diamond cubic Si, substitutional Be, ground-state structure at each charge state q
functional: HSE06 hybrid DFT
triply degenerate eigenvalue of the elastic dipole tensor (q = -2, E$_{F}$ = E$_{v}$, > 0 for dilatation of the crystal): -4.6 eV

rocksalt MgO, substitutional Li on the Mg site, ground-state structure at each charge state q
functional: HSEsol
remark: not checked against measurements
triply degenerate eigenvalue of the elastic dipole tensor (q = -1, E$_{F}$ = E$_{v}$, > 0 for dilatation of the crystal): 0.2 eV